We ran DFT (r2SCAN) on the Ba2HgPSb (100) surface in P21/m (7.6 Å film) and found that its electron affinity is 2.41 eV. When a neutral H interstitial in Ca2Cu2AsSb in P-6m2 (24-atom cell) is calculated with HSE12s (remark: doubtful: the average over energy may be far from the value at the Fermi level itself, and can even change the other way), the density of electronic states g(E) within roughly 0.4 eV on either side of the Fermi level is 0.123 states/eV per atom. We ran optB86b-vdW on Sn3SiGe in Imma (remark: doubtful: it includes the strain energy of another functional's geometry) and found that its excess enthalpy over a mechanical mixture of Imma Sn3Si2 and Imma Sn3Ge2 is 6.748 meV/atom. When Cd at the Cu position (Cd_Cu) in eta-carbide-type Ti4Cu2O (1 in 8) is calculated with PBEsol+DMFT, the largest long-lived d-shell local moment in the paramagnetic state is 0.444 Bohr magnetons and the maximum equal-time d-shell moment is 1.699 Bohr magnetons. We ran DFT-PBEsol on Mg3SiO in Imma and found that its density of electronic states g(E) within roughly 0.4 eV on either side of the Fermi level is 0.114 states/eV per atom. We ran PBEsol+DMFT on Au at the Fe position (Au_Fe) in WFe4Zn in F-43m (1 in 16) and found that its largest long-lived d-shell local moment in the paramagnetic state is 1.055 Bohr magnetons and its maximum equal-time d-shell moment is 2.039 Bohr magnetons. When Fe4ZnGa in C2/m is calculated with PET-OMat-S (machine-learned potential), the Voigt–Reuss–Hill shear modulus is 60.17 GPa, the E_VRH is 157.7 GPa, the Poisson's ratio (Voigt–Reuss–Hill average) is 0.311, the vL (polycrystal) is 5.209 km/s, the transverse sound velocity vt of the polycrystalline aggregate is 2.729 km/s and the elastic Debye temperature θD is 393.9 K. We ran DFT (r2SCAN) on In5GeSe3S in Cm and found that its density of electronic states g(E) within roughly 0.4 eV on either side of the Fermi level is 0.252 states/eV per atom. When H substituting for O in corundum-type Ti2O3 in R-3c (16.7% H) is calculated with DFT (LDA) (remark: doubtful: the average over energy may be far from the value at the Fermi level itself, and can even change the other way), the density of electronic states g(E) within roughly 0.4 eV on either side of the Fermi level is 0.505 states/eV per atom. We ran DFT-PBEsol on La2AuSi2 in C2/m and found that its atomic volume is 23.3 A^3/atom. When the V11Co (001) surface in Immm (12.3 Å film) is calculated with r2SCAN+rVV10, the density of electronic states g(E) within roughly 0.2 eV on either side of the Fermi level is 1.218 states/eV per atom. We ran DFT-PBEsol on C substituting for Ga in Ga2S2Te in I41md (1 in 16) and found that its total spin magnetic moment of the cell is 1 Bohr magnetons and its maximum local spin moment is 0.224 Bohr magnetons.